At the r2SCAN level, rhombohedral Mg$_{2}$FeCo$_{3}$ in #166 shows an iron 3d density of states at the Fermi energy per eV per iron atom of 0.69 and a cobalt 3d density of states at the Fermi energy per eV per cobalt atom of 0.56.